DFT results

## cubic BAs in F-43m, Si on As's site next to a vacancy of As
hybrid DFT (HSE06) results
remark: Si_As–v_As(0) can rearrange into a lower defect; v_As(0) can rearrange into a lower defect
E$_{b}$ (Fermi energy at mid-gap, positive means attraction): 0.43 eV
E$_{b}$ (neutral defects, positive means attraction): 1.34 eV

## Ta$_{3}$YO$_{9}$ in #11, $\mathrm{V_{Y}}$
r²SCAN with HSE06 band edges results
remark: By its imaginary polar vibration the perfect crystal would distort at 0 K, and these numbers are for the undistorted form
transition level ε(+1/−3) measured from the VBM: 1.09 eV
transition level ε(+1/−3) measured down from the CBM: 3.80 eV

## Y$_{2}$CoS$_{2}$O$_{14}$Te$_{2}$(001) surface in #2, Y-terminated, with O beneath, from the bulk band edges
hybrid DFT (HSE06) results
VBM depth below vacuum: 7.54 eV

## SrHf0.125Zr0.875O3 in I4/mcm, random alloy
hybrid DFT (HSE06) results
remark: The cell didn't keep the structure that is given, since the atoms of one kind of site moved 0.37 Å together, so its values are those of a distorted form
computed band gap E$_{g}$: 5.35 eV